crystal	symmetry	system	method	result
NbS4Se2Sn2	#12	(001) plane strained biaxially by +0.75%	rVV10	D(E) averaged from about 0.2 eV below to about 0.2 eV above E_F 0.332 states/eV per atom; strain energy 0.707 meV/atom; mean biaxial stress (tension positive) 0.617 GPa
PtSe3TeZr	#6	[001] axis strained uniaxially by +0.75%	rev-vdW-DF2	computed VBM–CBM gap 0.00 eV
Mg2Se4Sn	#227	-	HSE06 hybrid DFT	computed minimum direct band gap 0.465 eV; hole conductivity effective mass (directional harmonic mean) 0.557 m_0
Ge2Ir6Si	#189	-	rMS-RPBEl	D(E) averaged from about 0.2 eV below to about 0.2 eV above E_F 0.620 states/eV per atom